Calculated properties

1. amorphous SiO2 with 4.1 OH per nm², tetrakis(dimethylamido)hafnium adsorbed on a full inhibitor layer of 1,2,4-triazole (bound by triazole + OH* → C2H2N3* + H2O; 3.4 per nm²), 1.45 nm² cell, gas at 10 Pa: transition-state theory on rev-vdW-DF2//r2SCAN+rVV10 (remark: not checked against measurements; one patch of a glass that a learned potential made; the slab has a lower form; with estimated vibrations) log10(equilibrium coverage) of the molecularly adsorbed species at 250 °C, as a fraction of sites and with reactions neglected -10.1